Relaxed structures from a DFT study of these cases:
- a Si vacancy with added 2 H near the interface of Si3N4 on Si(001)
- a Si vacancy near the interface of Si3N4 on Si(001)

They can include metastable forms and reference structures, such as a clean host or a free molecule. Learned potentials proposed many of the starting structures, and made any amorphous part.

A periodic cell (H20N72Si162, charge -1, net moment 1 μB), relaxed in r2SCAN:
254
Lattice="11.5491 0 0 0 11.5491 0 0.5542 0.4135 28.1478" pbc="T T T"
N 6.869 3.534 0.029
Si 6.569 8.951 0.034
N 11.407 5.028 0.101
N 6.566 10.639 0.123
H 0.114 5.992 0.279
N 4.043 3.93 0.47
N 4.163 0.223 0.574
Si 9.721 0.46 0.793
Si 9.923 4.563 0.98
Si 9.725 8.474 0.965
Si 2.485 3.455 1.147
Si 5.647 3.797 1.214
Si 2.554 11.516 1.234
Si 2.821 7.72 1.323
Si 5.653 11.412 1.41
Si 5.218 7.833 1.539
Si 9.97 2.369 2.216
Si 2.129 5.66 2.343
Si 9.774 6.394 2.377
Si 5.888 5.808 2.507
Si 9.637 10.206 2.482
Si 5.997 1.914 2.575
Si 2.168 9.632 2.57
Si 2.27 1.799 2.704
Si 5.72 9.675 2.927
Si 8.04 2.156 3.724
Si 0.188 6.052 3.701
Si 0.203 2.142 3.787
Si 7.877 6.047 3.771
Si 0.104 9.877 3.765
Si 3.969 5.768 3.886
Si 7.829 9.843 3.95
Si 4.149 1.924 4.053
Si 3.842 9.729 4.215
Si 0.186 4.101 5.109
Si 7.932 4.073 5.115
Si 0.17 7.921 5.143
Si 0.168 0.216 5.193
Si 7.896 0.263 5.225
Si 7.854 7.882 5.242
Si 4.048 3.92 5.298
Si 3.949 7.696 5.316
Si 4.005 0.115 5.49
Si 9.831 4.047 6.514
Si 9.812 0.169 6.599
Si 2.065 4.021 6.564
Si 6.02 4.022 6.557
Si 2.023 7.839 6.616
Si 5.93 7.833 6.597
Si 9.812 7.851 6.554
Si 2.015 0.193 6.689
Si 6.012 0.177 6.681
Si 9.814 2.139 7.916
Si 9.818 5.936 7.932
Si 2.04 2.142 7.988
Si 5.975 2.136 7.976
Si 2.057 5.922 7.96
Si 5.965 5.923 7.952
Si 5.969 9.748 7.973
Si 2.067 9.759 7.979
Si 9.806 9.76 7.953
Si 4.01 2.141 9.298
Si 7.907 2.134 9.311
Si 4.011 5.945 9.286
Si 7.887 5.934 9.296
Si 11.714 5.918 9.338
Si 7.882 9.73 9.338
Si 4.019 9.764 9.31
Si 11.687 2.136 9.351
Si 11.715 9.734 9.356
Si 4.016 0.173 10.603
Si 7.885 0.172 10.607
Si 11.714 0.163 10.634
Si 11.719 4.045 10.745
Si 4.002 4.057 10.682
Si 7.872 4.053 10.698
Si 4.019 7.833 10.7
Si 7.877 7.8 10.721
Si 11.729 7.803 10.747
Si 5.946 0.203 11.936
Si 2.103 0.186 11.967
Si 5.918 4.059 12.044
Si 9.792 11.66 11.971
Si 2.118 4.061 12.101
Si 9.783 4.068 12.069
Si 2.122 7.815 12.122
Si 5.935 7.799 12.086
Si 9.79 7.773 12.098
Si 9.779 2.065 13.249
Si 5.86 2.105 13.332
Si 2.078 9.834 13.338
Si 6 9.831 13.268
Si 2.139 2.084 13.363
Si 9.799 9.741 13.354
Si 2.14 5.914 13.602
Si 5.888 5.888 13.552
Si 9.795 5.905 13.575
Si 7.842 2.006 14.538
Si 11.696 2.046 14.567
Si 4.073 9.944 14.559
Si 7.873 9.721 14.692
Si 11.705 9.749 14.715
Si 4.001 2.132 14.834
Si 7.815 5.834 14.919
Si 11.744 5.932 14.966
Si 4.04 5.893 15.104
Si 7.894 11.71 15.94
Si 4.136 8.16 15.981
Si 11.612 11.735 15.951
Si 7.866 3.73 16.083
Si 11.708 3.813 16.082
Si 4.121 11.719 16.082
Si 7.798 7.845 16.164
Si 0.332 7.955 16.25
Si 3.986 3.796 16.574
H 1.372 11.767 16.636
H 9.633 9.78 17.105
Si 9.731 0.692 17.302
Si 9.804 3.164 17.29
Si 9.78 8.295 17.304
Si 2.415 8.677 17.43
Si 6.069 11.665 17.402
Si 5.925 8.495 17.468
Si 6.165 3.203 17.647
Si 1.795 3.415 17.744
H 2.093 1.079 18.14
N 2.212 10.135 18.225
N 6.138 10.096 18.182
N 6.292 1.532 18.461
N 1.633 1.867 18.595
N 2.779 7.363 18.552
N 5.664 7.344 18.747
H 6.393 6.64 18.823
N 9.801 4.014 18.88
N 6.642 4.323 18.948
N 1.299 4.617 18.947
H 11.588 7.229 18.95
H 6.893 10.053 18.877
Si 4.179 6.809 19.41
N 11.184 9.913 19.439
Si 9.994 11.173 19.423
N 4.009 5.076 19.459
Si 1.377 7.363 19.563
Si 9.883 8.737 19.608
Si 8.222 4.074 19.673
Si 1.358 10.156 19.672
Si 11.324 4.289 19.773
Si 0.809 1.418 20.084
N 8.795 10.1 20.121
Si 6.426 1.681 20.221
Si 5.362 4.286 20.196
N 10.7 0.896 20.268
Si 2.448 4.914 20.284
H 10.064 1.668 20.433
N 7.826 2.629 20.625
N 1.647 8.763 20.582
N 5.107 2.69 20.702
N 0.502 2.981 20.687
N 1.645 11.559 20.755
N 1.747 6.357 20.855
H 4.011 10.224 20.872
N 9.321 7.783 20.983
H 6.155 8.672 21.025
N 8.383 5.067 21.085
N 4.174 7.166 21.194
N 10.94 5.106 21.286
N 6.009 0.564 21.517
Si 2.599 7.749 21.535
H 6.511 5.78 21.604
Si 8.377 9.235 21.581
N 5.782 5.081 21.679
Si 9.586 6.174 21.677
N 6.649 9.229 21.723
N 3.084 4.379 21.829
N 4.005 10.392 21.882
Si 8.293 3.609 21.998
Si 11.246 3.53 22.064
Si 4.887 1.791 22.158
Si 4.286 5.703 22.215
Si 2.657 11.472 22.194
Si 5.715 10.571 22.284
N 3.175 1.575 22.38
N 9.783 2.809 22.393
H 11.616 8.707 22.408
Si 2.505 3.108 22.843
H 11.035 11.578 22.795
N 11.327 7.986 23.06
N 2.44 8.073 23.133
N 0.819 3.055 23.232
N 8.978 9.556 23.227
N 9.28 6.439 23.416
N 7.986 3.824 23.717
N 5.447 2.035 23.819
Si 9.831 8.102 23.818
N 2.105 10.84 23.794
N 10.901 11.542 23.806
N 8.229 0.954 23.858
Si 9.104 2.43 23.906
N 4.224 5.945 23.926
Si 1.122 7.436 23.934
N 6.065 10.822 24.001
N 1.36 5.793 24.109
H 4.446 7.928 24.245
Si 9.24 11.091 24.17
Si 2.681 9.255 24.315
Si 6.595 0.883 24.438
N 3.085 3.528 24.385
H 0.594 5.283 24.537
Si 8.393 5.344 24.476
Si 2.829 5.203 24.75
N 4.314 8.824 24.704
Si 11.982 2.743 24.847
Si 0.812 11.54 24.761
N 7.042 6.308 24.894
Si 5.498 5.639 25.023
N 10.273 2.516 25.081
Si 4.473 2.797 25.068
N 1.421 8.437 25.335
Si 5.569 9.774 25.284
N 1.298 1.486 25.535
N 10.108 8.4 25.55
N 5.247 4.137 25.799
N 11.947 4.08 25.916
N 8.821 10.841 25.852
N 9.121 4.903 26.012
N 11.896 10.718 26.139
N 6.585 1.008 26.187
N 3.933 1.731 26.317
Si 10.304 3.732 26.252
N 6.993 8.843 26.286
Si 11.675 9.039 26.255
Si 8.832 9.228 26.348
Si 6.77 7.078 26.449
N 2.819 5.335 26.495
N 4.764 10.58 26.526
N 5.197 6.518 26.582
Si 2.313 1.716 26.936
Si 5.046 0.635 26.999
H 4.039 10.042 26.983
Si 8.011 11.939 27.026
Si 4.447 5.059 27.075
Si 1.421 4.574 27.165
H 10.242 3.267 27.636
Si 8.589 5.092 27.68
N 7.792 6.588 27.698
Si 12.005 11.078 27.816
N 9.04 1.329 27.901
N 2.061 3.178 27.943
H 2.992 8.315 28.04
N 11.612 9.252 28.026
N 2.046 11.881 27.992
H 7.763 2.98 28.118
H 8.393 7.318 28.072
N 8.853 9.004 28.06

A periodic cell (H20N72Si162, charge -1, net moment 1 μB), relaxed in r2SCAN:
254
Lattice="11.5491 0 0 0 11.5491 0 0.5542 0.4135 28.1478" pbc="T T T"
N 6.87 3.534 0.029
Si 6.569 8.951 0.034
N 11.408 5.029 0.101
N 6.565 10.639 0.122
H 0.114 5.993 0.279
N 4.044 3.93 0.469
N 4.163 0.223 0.574
Si 9.721 0.46 0.794
Si 9.924 4.563 0.98
Si 9.725 8.474 0.964
Si 2.485 3.455 1.147
Si 5.648 3.797 1.214
Si 2.554 11.516 1.234
Si 2.821 7.72 1.323
Si 5.652 11.412 1.41
Si 5.218 7.833 1.539
Si 9.97 2.369 2.216
Si 2.13 5.659 2.343
Si 9.774 6.394 2.377
Si 5.889 5.807 2.507
Si 9.637 10.206 2.482
Si 5.997 1.913 2.575
Si 2.168 9.632 2.57
Si 2.27 1.799 2.704
Si 5.72 9.674 2.926
Si 8.04 2.156 3.724
Si 0.188 6.051 3.701
Si 0.204 2.141 3.787
Si 7.877 6.047 3.771
Si 0.104 9.876 3.765
Si 3.969 5.767 3.887
Si 7.829 9.842 3.95
Si 4.149 1.923 4.053
Si 3.842 9.728 4.215
Si 0.186 4.1 5.109
Si 7.932 4.072 5.115
Si 0.171 7.92 5.143
Si 0.168 0.215 5.193
Si 7.896 0.262 5.225
Si 7.855 7.881 5.242
Si 4.048 3.92 5.298
Si 3.949 7.695 5.316
Si 4.005 0.114 5.49
Si 9.832 4.046 6.514
Si 9.812 0.168 6.599
Si 2.065 4.021 6.564
Si 6.02 4.021 6.557
Si 2.023 7.838 6.616
Si 5.93 7.832 6.597
Si 9.812 7.85 6.554
Si 2.015 0.192 6.689
Si 6.012 0.176 6.681
Si 9.814 2.138 7.916
Si 9.818 5.935 7.932
Si 2.04 2.142 7.988
Si 5.975 2.135 7.977
Si 2.057 5.921 7.96
Si 5.966 5.923 7.952
Si 5.97 9.748 7.973
Si 2.068 9.759 7.979
Si 9.807 9.759 7.953
Si 4.01 2.141 9.298
Si 7.908 2.133 9.311
Si 4.012 5.944 9.287
Si 7.887 5.933 9.296
Si 11.714 5.917 9.339
Si 7.882 9.729 9.338
Si 4.02 9.764 9.31
Si 11.688 2.135 9.351
Si 11.716 9.733 9.356
Si 4.016 0.172 10.603
Si 7.885 0.171 10.607
Si 11.714 0.162 10.634
Si 11.719 4.045 10.745
Si 4.002 4.057 10.682
Si 7.873 4.052 10.698
Si 4.019 7.833 10.7
Si 7.877 7.8 10.721
Si 11.729 7.803 10.747
Si 5.947 0.203 11.936
Si 2.103 0.185 11.968
Si 5.918 4.058 12.044
Si 9.792 11.66 11.971
Si 2.118 4.061 12.102
Si 9.783 4.067 12.07
Si 2.122 7.815 12.122
Si 5.934 7.798 12.086
Si 9.79 7.772 12.098
Si 9.779 2.064 13.249
Si 5.861 2.105 13.332
Si 2.078 9.834 13.339
Si 6 9.831 13.268
Si 2.139 2.084 13.363
Si 9.799 9.74 13.354
Si 2.14 5.913 13.602
Si 5.889 5.888 13.552
Si 9.795 5.904 13.576
Si 7.842 2.006 14.538
Si 11.697 2.046 14.567
Si 4.073 9.944 14.559
Si 7.873 9.721 14.692
Si 11.704 9.749 14.715
Si 4.002 2.132 14.834
Si 7.815 5.834 14.92
Si 11.745 5.932 14.966
Si 4.04 5.893 15.104
Si 7.893 11.71 15.94
Si 4.136 8.159 15.981
Si 11.612 11.735 15.951
Si 7.866 3.73 16.083
Si 11.708 3.813 16.082
Si 4.12 11.719 16.083
Si 7.798 7.845 16.164
Si 0.333 7.955 16.25
Si 3.986 3.797 16.574
H 1.371 11.763 16.637
H 9.634 9.78 17.104
Si 9.73 0.692 17.301
Si 9.803 3.164 17.29
Si 9.78 8.296 17.304
Si 2.415 8.677 17.43
Si 6.069 11.665 17.403
Si 5.926 8.495 17.469
Si 6.165 3.203 17.647
Si 1.795 3.416 17.745
H 2.093 1.08 18.14
N 2.213 10.136 18.225
N 6.138 10.096 18.182
N 6.292 1.532 18.461
N 1.633 1.868 18.594
N 2.779 7.363 18.552
N 5.664 7.344 18.747
H 6.392 6.639 18.823
N 9.8 4.015 18.88
N 6.641 4.323 18.948
N 1.299 4.618 18.947
H 11.588 7.23 18.95
H 6.893 10.053 18.878
Si 4.179 6.81 19.41
N 11.184 9.914 19.438
Si 9.995 11.174 19.422
N 4.009 5.076 19.459
Si 1.377 7.363 19.563
Si 9.884 8.738 19.608
Si 8.222 4.074 19.673
Si 1.358 10.157 19.671
Si 11.324 4.29 19.773
Si 0.81 1.419 20.083
N 8.796 10.101 20.122
Si 6.426 1.682 20.221
Si 5.361 4.287 20.196
N 10.701 0.897 20.266
Si 2.448 4.915 20.285
H 10.064 1.669 20.432
N 7.826 2.629 20.625
N 1.646 8.764 20.581
N 5.107 2.691 20.702
N 0.502 2.982 20.687
N 1.645 11.56 20.755
N 1.747 6.358 20.855
H 4.011 10.225 20.872
N 9.321 7.783 20.983
H 6.156 8.673 21.024
N 8.383 5.067 21.084
N 4.174 7.166 21.194
N 10.94 5.106 21.286
N 6.009 0.564 21.517
Si 2.599 7.75 21.535
H 6.511 5.78 21.604
Si 8.377 9.236 21.581
N 5.782 5.082 21.679
Si 9.586 6.174 21.677
N 6.649 9.23 21.722
N 3.084 4.38 21.829
N 4.005 10.392 21.882
Si 8.293 3.61 21.997
Si 11.246 3.531 22.064
Si 4.887 1.791 22.158
Si 4.286 5.703 22.215
Si 2.657 11.473 22.194
Si 5.715 10.571 22.283
N 3.175 1.576 22.381
N 9.783 2.809 22.392
H 11.616 8.707 22.407
Si 2.505 3.109 22.843
H 11.035 11.577 22.795
N 11.327 7.987 23.061
N 2.44 8.073 23.132
N 0.819 3.056 23.232
N 8.978 9.557 23.227
N 9.28 6.44 23.415
N 7.986 3.824 23.716
N 5.447 2.035 23.819
Si 9.831 8.102 23.818
N 2.105 10.841 23.794
N 10.901 11.542 23.806
N 8.229 0.955 23.858
Si 9.104 2.43 23.905
N 4.224 5.945 23.926
Si 1.122 7.437 23.934
N 6.065 10.822 24
N 1.36 5.794 24.109
H 4.445 7.928 24.244
Si 9.24 11.092 24.17
Si 2.681 9.256 24.315
Si 6.595 0.883 24.438
N 3.084 3.529 24.385
H 0.594 5.283 24.537
Si 8.393 5.344 24.475
Si 2.829 5.204 24.749
N 4.314 8.825 24.704
Si 11.982 2.744 24.847
Si 0.812 11.541 24.761
N 7.042 6.309 24.894
Si 5.498 5.64 25.023
N 10.273 2.517 25.081
Si 4.472 2.797 25.068
N 1.421 8.437 25.335
Si 5.569 9.775 25.284
N 1.297 1.487 25.535
N 10.109 8.401 25.55
N 5.247 4.137 25.799
N 11.947 4.081 25.916
N 8.821 10.842 25.852
N 9.121 4.904 26.011
N 11.896 10.719 26.139
N 6.585 1.009 26.187
N 3.933 1.732 26.317
Si 10.304 3.733 26.251
N 6.993 8.843 26.285
Si 11.675 9.04 26.255
Si 8.832 9.229 26.348
Si 6.77 7.079 26.449
N 2.819 5.335 26.495
N 4.763 10.58 26.525
N 5.197 6.518 26.582
Si 2.313 1.717 26.936
Si 5.045 0.636 26.999
H 4.038 10.042 26.981
Si 8.01 11.939 27.026
Si 4.447 5.06 27.075
Si 1.422 4.574 27.165
H 10.24 3.267 27.635
Si 8.589 5.092 27.68
N 7.791 6.589 27.698
Si 12.005 11.078 27.816
N 9.039 1.329 27.902
N 2.062 3.178 27.943
H 2.991 8.314 28.041
N 11.612 9.253 28.025
N 2.045 11.882 27.992
H 7.764 2.98 28.118
H 8.393 7.318 28.072
N 8.853 9.004 28.06

A periodic cell (H20N72Si162, charge -1, net moment 1 μB), relaxed in r2SCAN:
254
Lattice="11.5491 0 0 0 11.5491 0 0.5542 0.4135 28.1478" pbc="T T T"
N 6.863 3.535 0.026
Si 6.561 8.953 0.037
N 11.4 5.031 0.097
N 6.556 10.64 0.118
H 0.115 5.991 0.285
N 4.038 3.933 0.467
N 4.157 0.224 0.572
Si 9.714 0.461 0.793
Si 9.918 4.566 0.98
Si 9.718 8.474 0.965
Si 2.48 3.458 1.147
Si 5.643 3.8 1.213
Si 2.548 11.518 1.234
Si 2.818 7.723 1.325
Si 5.647 11.415 1.41
Si 5.214 7.834 1.542
Si 9.967 2.371 2.215
Si 2.129 5.663 2.346
Si 9.771 6.396 2.377
Si 5.887 5.809 2.508
Si 9.635 10.207 2.481
Si 5.995 1.917 2.575
Si 2.167 9.636 2.573
Si 2.268 1.802 2.704
Si 5.72 9.678 2.926
Si 8.038 2.16 3.724
Si 0.187 6.055 3.702
Si 0.202 2.146 3.786
Si 7.876 6.05 3.773
Si 0.104 9.881 3.765
Si 3.97 5.77 3.89
Si 7.829 9.847 3.95
Si 4.148 1.928 4.054
Si 3.844 9.732 4.218
Si 0.188 4.105 5.109
Si 7.934 4.076 5.117
Si 0.173 7.925 5.143
Si 0.17 0.221 5.192
Si 7.898 0.267 5.225
Si 7.857 7.886 5.242
Si 4.051 3.924 5.302
Si 3.954 7.7 5.32
Si 4.009 0.119 5.492
Si 9.835 4.053 6.516
Si 9.815 0.174 6.598
Si 2.067 4.026 6.566
Si 6.025 4.026 6.562
Si 2.027 7.844 6.617
Si 5.936 7.837 6.602
Si 9.816 7.858 6.552
Si 2.018 0.198 6.689
Si 6.016 0.182 6.683
Si 9.821 2.143 7.916
Si 9.825 5.945 7.931
Si 2.046 2.147 7.989
Si 5.984 2.139 7.981
Si 2.062 5.928 7.962
Si 5.976 5.928 7.959
Si 2.073 9.765 7.979
Si 5.978 9.755 7.977
Si 9.813 9.766 7.952
Si 4.016 2.146 9.299
Si 7.919 2.137 9.315
Si 7.903 5.942 9.303
Si 11.719 5.927 9.341
Si 4.018 5.951 9.288
Si 7.893 9.739 9.34
Si 4.026 9.773 9.311
Si 11.693 2.141 9.353
Si 11.722 9.742 9.356
Si 4.025 0.179 10.607
Si 7.903 0.177 10.616
Si 11.726 0.169 10.637
Si 4.011 4.063 10.682
Si 7.893 4.057 10.7
Si 11.724 4.053 10.743
Si 4.025 7.842 10.7
Si 7.887 7.812 10.726
Si 11.736 7.814 10.75
Si 5.961 0.211 11.936
Si 2.111 0.197 11.973
Si 5.936 4.066 12.033
Si 9.812 11.667 11.985
Si 2.121 4.064 12.095
Si 9.8 4.057 12.084
Si 2.128 7.833 12.124
Si 5.941 7.816 12.085
Si 9.802 7.79 12.107
Si 5.887 2.121 13.322
Si 9.826 2.056 13.285
Si 2.107 9.847 13.35
Si 5.995 9.843 13.276
Si 2.165 2.098 13.367
Si 9.825 9.756 13.38
Si 5.899 5.898 13.537
Si 2.147 5.922 13.587
Si 9.792 5.912 13.568
Si 7.863 2.002 14.537
Si 11.753 2.01 14.618
Si 4.087 10.036 14.587
Si 7.878 9.739 14.689
Si 11.745 9.797 14.747
Si 4.039 2.127 14.813
Si 7.815 5.837 14.918
Si 11.745 5.921 14.943
Si 4.048 5.9 15.082
Si 4.139 8.181 15.932
Si 7.861 11.713 15.954
Si 7.858 3.73 16.079
Si 11.698 3.82 16.078
Si 11.696 11.741 16.054
Si 3.933 0.238 16.156
Si 7.773 7.858 16.153
Si 11.838 7.941 16.22
Si 3.985 3.804 16.542
H 9.639 9.784 17.111
Si 9.723 0.689 17.279
Si 9.794 3.161 17.283
Si 9.751 8.297 17.302
Si 2.372 8.524 17.364
Si 5.983 11.687 17.35
Si 5.891 8.509 17.457
Si 6.147 3.206 17.636
Si 1.786 3.455 17.727
H 2.342 10.833 17.659
H 2.085 1.165 18.048
N 6.064 10.115 18.158
N 2.196 10.021 18.264
N 6.257 1.539 18.446
N 1.613 1.897 18.577
N 2.737 7.322 18.559
N 5.634 7.347 18.732
H 6.358 6.634 18.786
N 9.791 4.013 18.877
N 6.629 4.328 18.944
H 6.819 10.091 18.854
N 1.284 4.638 18.953
H 11.548 7.203 18.962
Si 4.164 6.795 19.407
N 11.154 9.914 19.438
Si 9.96 11.185 19.405
N 3.994 5.067 19.465
Si 1.338 7.306 19.575
Si 9.845 8.737 19.606
Si 8.209 4.072 19.664
Si 1.286 10.138 19.74
Si 11.307 4.291 19.768
Si 0.795 1.427 20.061
N 8.774 10.103 20.125
Si 6.408 1.678 20.201
Si 5.356 4.284 20.192
N 10.693 0.895 20.256
Si 2.437 4.896 20.295
H 10.059 1.67 20.422
N 7.813 2.624 20.614
N 1.631 8.731 20.559
N 5.096 2.69 20.701
N 0.499 2.984 20.682
N 1.636 11.554 20.738
N 1.734 6.336 20.88
H 4.01 10.235 20.863
N 9.301 7.781 20.981
H 6.144 8.674 21.019
N 8.371 5.061 21.08
N 4.159 7.162 21.186
N 10.925 5.102 21.285
N 5.995 0.561 21.507
Si 2.587 7.734 21.536
H 6.505 5.777 21.602
Si 8.36 9.236 21.584
N 5.773 5.082 21.676
Si 9.57 6.17 21.675
N 6.633 9.225 21.725
N 3.082 4.369 21.835
N 3.992 10.389 21.874
Si 8.282 3.601 21.988
Si 11.236 3.527 22.06
Si 4.881 1.791 22.153
Si 4.279 5.696 22.214
Si 2.653 11.472 22.195
Si 5.705 10.571 22.28
N 3.165 1.572 22.373
N 9.774 2.8 22.384
H 11.598 8.732 22.437
Si 2.496 3.103 22.846
H 11.018 11.591 22.794
N 11.312 7.983 23.057
N 2.422 8.081 23.125
N 0.809 3.052 23.229
N 8.966 9.554 23.227
N 9.269 6.437 23.413
N 7.979 3.82 23.708
N 5.437 2.034 23.815
Si 9.817 8.098 23.82
N 2.092 10.841 23.787
N 10.89 11.54 23.805
N 8.22 0.952 23.855
Si 9.095 2.428 23.9
N 4.212 5.945 23.922
Si 1.109 7.436 23.933
N 6.054 10.822 23.997
N 1.351 5.793 24.107
H 4.434 7.929 24.238
Si 9.229 11.09 24.17
Si 2.669 9.256 24.314
Si 6.585 0.883 24.436
N 3.074 3.525 24.387
H 0.586 5.284 24.538
Si 8.382 5.34 24.472
Si 2.82 5.202 24.749
N 4.303 8.826 24.697
Si 11.973 2.743 24.846
Si 0.801 11.543 24.761
N 7.032 6.307 24.889
Si 5.487 5.641 25.021
N 10.264 2.517 25.075
Si 4.464 2.796 25.068
N 1.41 8.438 25.331
Si 5.56 9.774 25.282
N 1.29 1.486 25.533
N 10.098 8.4 25.55
N 5.237 4.138 25.795
N 11.938 4.081 25.914
N 8.811 10.841 25.851
N 9.111 4.901 26.006
N 11.889 10.718 26.137
N 6.577 1.009 26.184
Si 10.294 3.731 26.249
N 3.925 1.73 26.315
N 6.984 8.843 26.281
Si 11.664 9.04 26.255
Si 8.822 9.228 26.349
Si 6.762 7.079 26.445
N 2.81 5.336 26.493
N 4.752 10.58 26.521
N 5.188 6.52 26.577
Si 2.306 1.717 26.936
Si 5.038 0.634 26.998
H 4.035 10.04 26.985
Si 8.002 11.94 27.025
Si 4.439 5.061 27.073
Si 1.414 4.574 27.164
H 10.23 3.265 27.631
Si 8.583 5.092 27.677
N 7.785 6.589 27.692
Si 11.998 11.079 27.816
N 9.033 1.329 27.9
N 2.056 3.179 27.941
H 2.989 8.319 28.043
N 11.603 9.253 28.023
N 2.039 11.882 27.991
H 7.758 2.982 28.118
H 8.382 7.319 28.071
N 8.844 9.005 28.06
